We ran rev-vdW-DF2//r2SCAN+rVV10 on tetrakis(tert-butoxo)hafnium adsorbed on a full inhibitor layer of butanethiol (bound by BuSH → C4H9S* + ½ H2; 6.1 per nm²), less one molecule per cell, on bare W(110) (1.48 nm² cell) (remark: not checked against measurements; the reference layer relaxed to a lower form) and found that its adsorption energy for molecular (undissociated) adsorption, negative if favorable is -0.87 eV.
We ran rev-vdW-DF2//r2SCAN+rVV10 on Mo(CO)6 adsorbed on a full inhibitor layer of (dimethylamino)dimethyl(octyl)silane (bound by SiMe2(nOct)(NMe2) → SiC12H28N* + ½ H2; 1.1 per nm²) on bare TiN(100) (1.78 nm² cell) (remark: not checked against measurements) and found that its adsorption energy for molecular (undissociated) adsorption, negative if favorable is -0.72 eV.